Simulation summary

formula; space group; method; remark; heat of formation [eV atom⁻¹]
ordered Cs0.5K0.5AgF3; #97; DFT-LDA; doubtful; -2.01